Within HSE06, Ga on Zr's site in monoclinic ZrO2 (P21/c) (net spin 2 μB at charge +1 and 1 μB at charge 0, in a metastable form at charge 0) (remark: the same atoms are lower as another defect; the carrier changes its orbital on the way; from an extrapolated curve; such barriers missed their lab check, and real ones can be far lower) is found to have an electron capture barrier from Marcus theory (initial charge state +1) of 2.03 eV.

A defect pair of C replacing O and a vacancy on the O sublattice (C_O–V_O) in α-Al2O3 (net magnetization 1 μB (q = +1), 0 μB (q = 0), metastable geometry for q = +1) was studied in DD-r2SCAN (remark: such barriers missed their lab check, and real ones can be far lower), where its electron capture barrier from Marcus theory (initial charge state +1) equals 2.45 eV.

Within r2SCAN, a defect pair of Ti replacing Ga and interstitial H (Ti_Ga–H_i) in beta-Ga2O3 (No. 12) (Ga sublattice position coordinated by 6 O atoms, mean separation 2.00 Å, total spin magnetization 0 μB (charge state +2), 1 μB (charge state +1), metastable state of the +1 defect) (remark: the pair isn't bound at some charges; the host also self-traps holes; from an extrapolated curve; such barriers missed their lab check, and real ones can be far lower) is found to have a hole capture barrier from Marcus theory (initial charge state +1) of 0.90 eV.

A defect pair of substitutional Zn and substitutional Zn (Zn_Si–Zn_Si) in Si-I (total spin moment of 1 μB in the -1 charge state and 0 μB in the -2 charge state) was studied in DD-r2SCAN (remark: other motions may carry the capture; such barriers missed their lab check, and real ones can be far lower), where its hole capture barrier from Marcus theory (initial charge state -2) equals 1.61 eV.

Within HSE06, interstitial H in zinc-blende GaP (F-43m) (net spin 0 μB at charge +1 and 1 μB at charge 0, in a metastable form at charge +1) (remark: one charge is never the lowest (negative U); such barriers missed their lab check, and real ones can be far lower) is found to have an electron capture barrier from Marcus theory (initial charge state +1) of 0.29 eV, a classical barrier to hole trapping by the defect in charge state 0, from configuration-coordinate curves of 0.75 eV and a hole capture barrier from Marcus theory (initial charge state 0) of 0.39 eV.

An O-vacancy complex (O_C–V_C) in C (No. 227) (total spin moment of 3 μB in the -1 charge state and 2 μB in the -2 charge state) was studied in HSE06 (remark: the spin is unsure; a lower electronic state was found; such barriers missed their lab check, and real ones can be far lower), where its electron capture barrier from Marcus theory (initial charge state -1) equals 0.02 eV.

Ag replacing Si (Ag_Si) in α-quartz SiO2 (No. 154) (total spin moment of 0 μB in the -1 charge state and 1 μB in the -2 charge state) was studied in HISS (remark: a lower electronic state was found; one vibration describes it poorly; such barriers missed their lab check, and real ones can be far lower), where its hole capture barrier from Marcus theory (initial charge state -2) equals 2.00 eV.

Within HISS, a defect pair of B replacing Si and a vacancy on the Si sublattice (B_Si–V_Si) in zinc-blende Si0.5Ge0.5 (alloy with ordered site occupancy, spin-only moment 1 μ_B at charge state 0, 2 μ_B at charge state -1) (remark: the spin is unsure; such barriers missed their lab check, and real ones can be far lower) is found to have an electron capture barrier from Marcus theory (initial charge state 0) of 0.93 eV and a hole capture barrier from Marcus theory (initial charge state -1) of 0.36 eV.